{"compound": "orthorhombic YRuVO6", "space_group": "Cccm", "method": "r2SCAN meta-GGA", "enthalpy of formation [eV per atom]": -2.26}
{"compound": "monoclinic CdZnSn2Sb4", "space_group": "Pc", "method": "r2SCAN+rVV10", "enthalpy of formation [eV per atom]": -0.06}
{"compound": "ScIrS3", "space_group": "P-1", "method": "r2SCAN+rVV10", "enthalpy of formation [eV per atom]": -1.31}
{"compound": "cubic arsenic nitride", "space_group": "P2_13", "method": "r2SCAN meta-GGA", "enthalpy of formation [eV per atom]": 0.33}
{"compound": "NiSi2O5", "space_group": "P1", "method": "r2SCAN+U", "enthalpy of formation [eV per atom]": -2.59}
{"compound": "orthorhombic Sc2GaB2", "space_group": "Pmmm", "method": "r2SCAN meta-GGA", "enthalpy of formation [eV per atom]": -0.79}
{"compound": "monoclinic SrCoSb2S5", "space_group": "P2_1/c", "method": "r2SCAN meta-GGA", "enthalpy of formation [eV per atom]": -0.81}
{"compound": "HgCd2BeTe4", "space_group": "Pmn21", "method": "r2SCAN+rVV10", "enthalpy of formation [eV per atom]": -0.40}
{"compound": "tetragonal LaGaTe3", "space_group": "P4/mmm", "method": "r2SCAN+rVV10", "enthalpy of formation [eV per atom]": -0.95}
{"compound": "CoNi2Ge2", "space_group": "Pnma", "method": "r2SCAN meta-GGA", "enthalpy of formation [eV per atom]": -0.19}
{"compound": "orthorhombic GeIr2O7", "space_group": "C222_1", "method": "r2SCAN meta-GGA", "enthalpy of formation [eV per atom]": -1.07}
{"compound": "cubic Ti2V11Al3", "space_group": "Pm-3m", "method": "r2SCAN meta-GGA", "enthalpy of formation [eV per atom]": -0.23}
{"compound": "HfSbPS6", "space_group": "P-1", "method": "r2SCAN+rVV10", "enthalpy of formation [eV per atom]": -0.78}
{"compound": "orthorhombic Sc2BiTe", "space_group": "Pbcm", "method": "r2SCAN meta-GGA", "enthalpy of formation [eV per atom]": -1.11}
{"compound": "trigonal Cu3ScO6", "space_group": "P-3m1", "method": "r2SCAN meta-GGA", "enthalpy of formation [eV per atom]": -1.32}
{"compound": "TiP3N6", "space_group": "Pnnm", "method": "r2SCAN+rVV10", "enthalpy of formation [eV per atom]": -0.66}
{"compound": "trigonal InMo6O6", "space_group": "P-31m", "method": "r2SCAN meta-GGA", "enthalpy of formation [eV per atom]": -1.37}
{"compound": "triclinic BaCu3PSe5", "space_group": "P1", "method": "r2SCAN meta-GGA", "enthalpy of formation [eV per atom]": -0.65}
{"compound": "monoclinic BaP3", "space_group": "C2/m", "method": "r2SCAN meta-GGA", "enthalpy of formation [eV per atom]": -0.77}
{"compound": "OsSb2O7", "space_group": "Pnna", "method": "r2SCAN+rVV10", "enthalpy of formation [eV per atom]": -1.30}
{"compound": "monoclinic Na4CuO3", "space_group": "Cm", "method": "r2SCAN+U", "enthalpy of formation [eV per atom]": -1.27}
{"compound": "rhombohedral LiYZr2N4", "space_group": "R-3m", "method": "r2SCAN+rVV10", "enthalpy of formation [eV per atom]": -1.78}
{"compound": "rhombohedral ScGaSb2", "space_group": "R3m", "method": "r2SCAN+rVV10", "enthalpy of formation [eV per atom]": -0.61}
{"compound": "CrRuO5", "space_group": "P21/c", "method": "r2SCAN+rVV10", "enthalpy of formation [eV per atom]": -1.43}
{"compound": "monoclinic NdAlBi2", "space_group": "Pm", "method": "r2SCAN+rVV10", "enthalpy of formation [eV per atom]": -0.56}
{"compound": "tetragonal Ba3Sc2V2As2O5", "space_group": "I4/mmm", "method": "r2SCAN meta-GGA", "enthalpy of formation [eV per atom]": -2.55}
{"compound": "tetragonal Ba3MgTe4", "space_group": "P-42_1c", "method": "r2SCAN meta-GGA", "enthalpy of formation [eV per atom]": -1.74}
{"compound": "orthorhombic LiCdBi", "space_group": "Pnma", "method": "r2SCAN+rVV10", "enthalpy of formation [eV per atom]": -0.27}
{"compound": "cubic MgGa6GeAs8", "space_group": "F-43m", "method": "r2SCAN meta-GGA", "enthalpy of formation [eV per atom]": -0.39}
{"compound": "tetragonal Th2Co3P2N2", "space_group": "I4mm", "method": "r2SCAN+rVV10", "enthalpy of formation [eV per atom]": -1.11}
{"compound": "tetragonal AgRuPO5", "space_group": "I4/mmm", "method": "r2SCAN+rVV10", "enthalpy of formation [eV per atom]": -1.34}
{"compound": "tetragonal AuInTe2", "space_group": "I-42m", "method": "r2SCAN meta-GGA", "enthalpy of formation [eV per atom]": -0.33}